Calculated properties

- Cd8SeTe7 in P3m1, Bi substituting for Te (site 1 of 7), 1 in 21: PET-OMat-S+D3(BJ) (machine-learned potential) substitutional energy 1.8 eV
- TiAu2 in I4/mmm, Ta substituting for Ti, 1 in 9: DFT-r2SCAN substitutional energy 1.4 eV